DFT results

compound  space group  system  theory  electronic density of states near the Fermi level (within about 0.4 eV) [states/eV per atom]  spin polarisation in the vicinity of the Fermi level [%]  total magnetic moment per cell [Bohr magnetons]  max. atomic spin moment m$_{s}$ [Bohr magnetons]
Mn$_{3}$Ge  P6$_{3}$/mmc, #194  Be replacing Ge, 8.33% Be doping  PBEsol  1.221  40.30  48.13  1.507